Calculations on AlB₄N₅ (#160) (-1% biaxial strain in the (0001) plane) with GFN1-xTB (tight binding) yield a strain energy of 3.129 meV/atom and an avg. in-plane stress (+ = tension) of -7.368 GPa.

Calculations on Ge₅SSeTe₃ (#8) (-1% biaxial strain in the (001) plane) with r2SCAN+SOC yield a strain energy of 0.867 meV/atom and an avg. in-plane stress (+ = tension) of -0.547 GPa.

With PBEsol, we obtain for SrRu₂O₆ (strontium ruthenium oxide) (#162) (+1.6% biaxial strain in the (10-10) plane, other dimensions held) a strain energy of 4.446 meV/atom and an avg. in-plane stress (+ = tension) of 3.189 GPa.

Calculations on Mg₂CdZnO₄ (magnesium cadmium zinc oxide) (#160) (+2% uniaxial strain along [0001]) with MACE-MPA-0 (machine-learned potential) yield a strain energy of 3.102 meV/atom and a uniaxial stress (tension positive) of 4.681 GPa.

Calculations on BeZnS₂ (beryllium zinc sulfide) (#115) (+3% biaxial strain in the (001) plane, other dimensions held) with r2SCAN yield a strain energy of 16.64 meV/atom and an avg. in-plane stress (+ = tension) of 5.106 GPa.

With r2SCAN+rVV10, we obtain for Cu₂CdSiSSe₃ (#8) (-1.6% uniaxial strain along [100]) a strain energy of 1.279 meV/atom and a uniaxial stress (tension positive) of -1.206 GPa.

Calculations on rhombohedral potassium niobium oxide (+0.8% biaxial strain in the (11-20) plane) with AM05 yield a strain energy of 1.273 meV/atom and an avg. in-plane stress (+ = tension) of 1.936 GPa.

Calculations on Mg₂SeTe (#122) (-0.75% biaxial strain in the (100) plane) with r2SCAN yield a strain energy of 0.466 meV/atom and an avg. in-plane stress (+ = tension) of -0.331 GPa.

Calculations on In2AlN3 (I-4m2) (+0.75% biaxial strain in the (001) plane) with r2SCAN yield a strain energy of 0.780 meV/atom and an avg. in-plane stress (+ = tension) of 1.320 GPa.

With r2SCAN, we obtain for BaSr₂CaTe₄ (barium strontium calcium telluride) (#10) (-0.5% biaxial strain in the (100) plane) a strain energy of 0.350 meV/atom and an avg. in-plane stress (+ = tension) of -0.296 GPa.

Calculations on NbCoSi (F-43m) (+3% uniaxial strain along [111]) with rSCAN yield a strain energy of 11.08 meV/atom and a uniaxial stress (tension positive) of 8.206 GPa.

Calculations on In₃GaAl₂N₆ (indium gallium aluminum nitride) (#156) (-1.2% biaxial strain in the (0001) plane) with r2SCAN yield a strain energy of 3.903 meV/atom and an avg. in-plane stress (+ = tension) of -4.050 GPa.

With PET-OMAD-S (machine-learned potential), we obtain for TiPdAu intermetallic (#107) (-0.5% biaxial strain in the (110) plane) a strain energy of 0.905 meV/atom and an avg. in-plane stress (+ = tension) of -1.864 GPa.

Calculations on ZnTe (P6422) (-0.8% uniaxial strain along [1-100]) with PET-MAD-S 1.6 (machine-learned potential) yield a strain energy of 0.439 meV/atom and a uniaxial stress (tension positive) of -0.637 GPa.

With PBEsol, we obtain for LaCu₄In intermetallic (#216) (+2% biaxial strain in the (001) plane) a strain energy of 5.040 meV/atom and an avg. in-plane stress (+ = tension) of 2.369 GPa.

With r2SCAN, we obtain for K₂ThCu₂S₄ (potassium thorium copper sulfide) (#12) (+1% biaxial strain in the (100) plane) a strain energy of 1.200 meV/atom and an avg. in-plane stress (+ = tension) of 0.809 GPa.

With MACE-MPA-0+D3(BJ) (machine-learned potential), we obtain for CsScS₂ (cesium scandium sulfide) (#194) (-1.5% uniaxial strain along [1-100]) a strain energy of 1.306 meV/atom and a uniaxial stress (tension positive) of -1.103 GPa.

Calculations on Ga2Al5As2Sb5 (R3m) (+2.4% uniaxial strain along [0001], other dimensions held) with PBEsol yield a strain energy of 5.356 meV/atom and a uniaxial stress (tension positive) of 2.595 GPa.

With PET-OMAD-S (machine-learned potential), we obtain for beryllium peroxide (BeO₂) (#205) (+2% biaxial strain in the (001) plane, other dimensions held) a strain energy of 6.918 meV/atom and an avg. in-plane stress (+ = tension) of 8.336 GPa.

Calculations on BaPdO3 (P63mc) (-2.4% uniaxial strain along [11-20]) with r2SCAN+D3(BJ)-ATM+SOC yield a strain energy of 3.229 meV/atom and a uniaxial stress (tension positive) of -2.960 GPa.

With r2SCAN, we obtain for Zn₃SSe₂ (#119) (+2.4% biaxial strain in the (001) plane, other dimensions held) a strain energy of 10.76 meV/atom and an avg. in-plane stress (+ = tension) of 3.284 GPa.

Calculations on trigonal BaSi2 (P-3m1) (-1.5% biaxial strain in the (0001) plane) with PET-OMAD-S (machine-learned potential) yield a strain energy of 3.744 meV/atom and an avg. in-plane stress (+ = tension) of -1.593 GPa.

Calculations on GeSi₅ (#156) (-0.75% biaxial strain in the (0001) plane) with LDA yield a strain energy of 1.571 meV/atom and an avg. in-plane stress (+ = tension) of -1.670 GPa.

With HSE12s, we obtain for Au₂AgIn₂Sn intermetallic (#115) (-0.75% biaxial strain in the (001) plane) (remark: doubtful) a strain energy of 0.870 meV/atom.